| Formula | System | Method | Remark | Relaxation volume of the defect with charge 0 [Å³] |
|---|---|---|---|---|
| 4H-carborundum | vacancy–germanium defect pair (VSi–GeSi), in the lowest form on its migration path | DFT (PBEsol) | a rival form or path lies close; the pair may not be bound; not checked against measurements | -6.6 |